| Compound | Symmetry | Functional | Volume [Å³/atom] |
|---|---|---|---|
| MgLaRu | P-62m | MACE-MPA-0 (machine-learned potential) | 22.2 |
| Mg2CdS2Se | Cmc21 | HSE06 hybrid DFT | 24.7 |
| SrHfSb2 | No. 166 | r2SCAN meta-GGA | 30.1 |
| zinc-blende MgSe | F-43m | DFT (PBEsol) | 26.1 |
| Pd2In3 | C2/m | SevenNet-l3i5 (machine-learned potential) | 20.8 |
| SrMgAgAl2 | Imm2 | r2SCAN meta-GGA | 23.4 |
| Cs2PtBi2 | No. 63 | DFT (PBEsol) | 39.6 |
| Sr2GeNAs | No. 11 | DFT (PBEsol) | 23.0 |
| MgSc3In | No. 63 | PET-MAD-S 1.6 (machine-learned potential) | 23.1 |
| RbLi2Br3 | No. 71 | r2SCAN meta-GGA | 27.6 |
| Cu3In2 | No. 164 | SevenNet-0 (machine-learned potential) | 17.1 |
| Cs2Br2ClF3 | No. 156 | HSE06 hybrid DFT | 36.0 |